Simulation summary

[PBE+D3(BJ)] HfTiTe10 [Amm2], sheet, 2 layers (remark: doubtful): electronic density of states near the Fermi level (within about 0.2 eV) = 0.098 states/eV per atom
[GGA-PBEsol] Ga₄PAs₂Sb [R3m], substitutional Te on the Sb site, 1/4 substitution (remark: doubtful): ΔE_sub = 0.0 eV
[r²SCAN] NbMoN₂ [P6̄m2], neutral N vacancy, periodic cell with 48 atoms: electronic density of states near the Fermi level (within about 0.4 eV) = 0.422 states/eV per atom
[GGA-PBEsol] TaNbC₂(112̄0) slab [P6̄m2], 3.7 Å thick: ⟨dNN⟩ = 2.053 Å, extent of the slab's atomic coordinates along the surface normal = 2.893 Å, minimum atomic pair distance r_min = 1.997 Å
[GGA-PBEsol] SrPbHfTiO6 [I-4]: crystal density = 8.038 g/cm3, ⟨dNN⟩ = 2.102 Å, length of lattice vector a = 5.620 Å, c = 8.072 Å, average distance from Sr to its 12 nearest neighbors = 2.831 Å, average distance from Pb to its 12 nearest neighbors = 2.833 Å
[PBEsol+D3] trimagnesium diantimonide [P3̄m1], substitutional Ag on the Mg site (6-fold site), -1.5% biaxial strain in the (0001) plane, 1/27 doping: calculated largest gap near EF = 0.347 eV, calculated gap between the highest occupied and lowest unoccupied levels = 0.000 eV; vs experiment: undoped Mg3Sb2 (P-3m1): band gap = 0.82 eV (0 K)
[GGA-PBE] B20 PtAl [P213], (001) surface, 4.9 Å film: specific surface energy = 1.4 J/m²
[SCAN] AuAg [R3̄m]: electronic density of states near the Fermi level (within about 0.2 eV) = 0.279 states/eV per atom, average band velocity magnitude at EF = 13.65 10⁵ m/s
[GGA-PBE] alpha-trisilicon tetranitride, substitutional Al on the Si site (site 1 of 2), 1/12 substitution: length of lattice vector a = 7.861 Å, c = 5.668 Å, avg. dopant–NN distance (4 neighbors) = 1.847 Å, per-atom volume change ΔV/V0 = 1.566 %
[GFN1-xTB (tight binding)] MoSe3 [P4/ncc]: atomic volume = 27 Å³/atom
[vdW-DF-C09] W2Mo2SeTe7 [P3m1], neutral Mo vacancy (site 2 of 2), 36-atom cell, from the pure elements (remark: doubtful: it includes the strain energy of another functional's geometry): formation energy = 3.4 eV
[GGA-PBEsol] niobium(II) oxide [Pm3̄m]: electronic density of states near the Fermi level (within about 0.2 eV) = 0.373 states/eV per atom
[GGA-PBEsol] Sc₂Ta₂Al₃ [Cmmm]: electronic density of states near the Fermi level (within about 0.4 eV) = 0.555 states/eV per atom
[GGA-PBE] ZnSiS₃(0 1 0) slab [Cc], 16.7 Å thick: E_vac − E_VBM = 6.0 eV
[HSE] HgCd2S2Se [P3m1], Cu substituting for Cd (next to 4 S), 1 in 8 (remark: doubtful): total spin moment per cell = 0.000 Bohr magnetons, largest single-site spin moment (m_max) = 0.000 Bohr magnetons
[r²SCAN] Ga₃BP₄ [P4̄3m]: atomic volume = 18 Å³/atom
[PW91] CsKBr2 [R-3m], (11-20) surface, 5.0 Å film: calculated lowest direct band-gap energy E_dir = 4.043 eV
[GGA-PBEsol] TaWC₂(0 1 0) slab [C2/m], 6.2 Å thick: ⟨dNN⟩ = 2.084 Å, extent of the slab's atomic coordinates along the surface normal = 4.764 Å, minimum atomic pair distance r_min = 2.024 Å
[GGA-PBEsol] PbGeSSe [Pmn21], (100) surface, 10.2 Å film: E_vac − E_VBM = 4.5 eV
[SevenNet-0 (machine-learned potential)] Ga₃AlO₆ [R3], neutral Al vacancy, supercell size: 40 atoms, reference: pure elements: formation energy = 11.7 eV
[GGA-PBE] Sc₆GaB₂Al₃N₁₂ [P31m]: direction-averaged hole mass mh (harmonic mean) = 3.157 m₀
[GGA-PBEsol] Co₃Ni(1 1 0) slab [P4/mmm], 6.9 Å thick: WF = 4.8 eV
[PBE+D3] Be₆ZnCdO₈ [Imm2] (remark: doubtful: it includes the strain energy of another functional's geometry): formation energy = -2.2 eV/atom
[rigid-ion Morse (force field)] BaSrZr2O6 [I-42m]: bulk modulus B0 = 158 GPa